First-principles data

compound; case; functional; remark; result
gaseous BH2(NEtMe); name: (ethylmethylamino)borane; G0W0@ωB97X-D3(BJ)//ωB97X-D3(BJ); not checked against measurements; "electron binding energy of occupied level 11, numbered downward from the highest with degenerate levels taken together 20.3 eV; electron binding energy of occupied level 12, numbered downward from the highest with degenerate levels taken together 22.4 eV; electron binding energy of occupied level 13, numbered downward from the highest with degenerate levels taken together 24.3 eV; electron binding energy of occupied level 14, numbered downward from the highest with degenerate levels taken together 28.4 eV"
gaseous CF3CH2I; name: 1,1,1-trifluoro-2-iodoethane; G0W0@ωB97X-D3(BJ)//ωB97X-D3(BJ); not checked against measurements; "electron binding energy of occupied level 11, numbered downward from the highest with degenerate levels taken together 20.5 eV; electron binding energy of occupied level 12, numbered downward from the highest with degenerate levels taken together 21.6 eV; electron binding energy of occupied level 13, numbered downward from the highest with degenerate levels taken together 22.9 eV; electron binding energy of occupied level 14, numbered downward from the highest with degenerate levels taken together 26.0 eV; electron binding energy of occupied level 15, numbered downward from the highest with degenerate levels taken together 38.4 eV; electron binding energy of occupied level 16, numbered downward from the highest with degenerate levels taken together 41.1 eV"